Calculated properties

DFT (PBEsol) gives the band of the O-H stretch of OH bonded to Sn (one mode per cell) at the reacting site after the step Sn-O-H* + HfCl4 → Sn-O-HfCl3* + HCl (earlier: SnCl4 binds at O-H and loses Cl as HCl, then H2O replaces the grafted group's Cl with OH, releasing HCl (three times)) on α-cristobalite SiO2(101) with 4.9 single silanols per nm² (1.6 nm² cell) (remark: such values missed their lab check in r2SCAN+rVV10; the product may have lower forms) a ν̃_harm of 3697 cm⁻¹.